Simulation summary

crystal	space group	theory	result	experiment
Co1 Cu1 F6	P2_1/c, no. 14	DFT-r2SCAN	magnetic moment per atom 0.00 Bohr magnetons per atom	-
Br2 Pd1 Rh1 Se2	C2/m, no. 12	r2SCAN+rVV10	magnetic moment per atom 0.00 Bohr magnetons per atom	-
Cd1 Mg1 Pd2	I4/mmm, no. 139	DFT-r2SCAN	formation energy -0.59 eV/atom	-
rutile MoO2	P42/mnm	r2SCAN+U	magnetic moment per atom 0.67 Bohr magnetons per atom	-
CaCoO3	P21/c	r2SCAN+U	volume 10.7 Å³ per atom	-
Ga5 Li2 Mn5	P-3m1, no. 164	DFT-r2SCAN	formation energy -0.22 eV/atom	-
Cd1 H3 I2 N1	Cm, no. 8	DFT-HSE06	theoretical bandgap 3.19 eV	-
LaAuIn	P-62m	DFT-r2SCAN	occupied Au d-band center -5.08 eV	-
hetaerolite (ZnMn2O4)	-	DFT-PBE	maximum on-site magnetic moment 3.10 Bohr magnetons; magnetic polarization J 0.00 T; energy gain of the FM state over the most stable alternative spin configuration -108 meV per magnetic atom	-
Cs2 Te1	Cmcm, no. 63	DFT-HSE06	theoretical smallest direct gap 2.15 eV	Cs2 Te1 (Pnma): band gap 3.3 eV
O2 Sr1	I4/mmm, no. 139	DFT-HSE06	theoretical bandgap 4.68 eV	-
Ag2 K4 Te1	R-3m, no. 166	DFT-HSE06	volume 44.3 Å³ per atom	-
C4 Y1	Pbam, no. 55	DFT-PBE	magnetic moment per atom 0.00 Bohr magnetons per atom	-
F5 O1 V3	Pmn2_1, no. 31	DFT-r2SCAN	mass density 4.13 g cm⁻³; energy above the lowest-energy combination of other phases -5 meV per atom; atomization energy per atom 5.38 eV/atom	-
Cs1 O3 Pa1	Pm-3m, no. 221	an optimally tuned hybrid with spin-orbit coupling	theoretical bandgap 4.44 eV	-
Cd2 Mg2 S3 Se1	P-4m2, no. 115	DD-r2SCANH with spin-orbit coupling	theoretical bandgap 3.29 eV	-